Mg2LuNbO6 (space group R3) by DFT-r2SCAN → heat of formation -3.19 eV per atom
AgPt$_{2}$Zn$_{2}$Ga$_{2}$ (space group R-3m) by HSE12s → near-Fermi-level density of states (DOS, window half-width ≈ 0.2 eV) 0.242 states/eV per atom
Ga$_{5}$As$_{4}$Sb (space group I-4), constrained to the In$_{5}$As$_{4}$Sb lattice by DFT (LDA) → calculated E$_{gap}$ 0.00 eV
ZnCd$_{4}$SSe$_{4}$ (space group Imm2), shear strain of +1.5% between the [100] and [010] directions by DFT-HSE06 → calculated E$_{gap}$ 1.61 eV
ZnIn2SiO6 (space group R3) by DFT-r2SCAN → calculated E$_{gap}$ 2.56 eV
NiTiAl$_{2}$ (space group P3m1) by SevenNet-l3i5 (machine-learned potential) (remark: without LO-TO splitting) → maximum zone-center phonon frequency (no LO-TO splitting) 358 cm-1
Zn$_{2}$SiO$_{4}$ (space group I-42m) by PBEsol+D3(BJ) (remark: doubtful: it includes the strain energy of another functional's geometry) → heat of formation -2.08 eV per atom; vs measured: Zn2SiO4 (willemite, R-3): formation enthalpy = -1636.5 kJ/mol (298 K)
Ti3NbC2 (space group R-3m) by DFT-PBEsol → heat of formation -0.66 eV per atom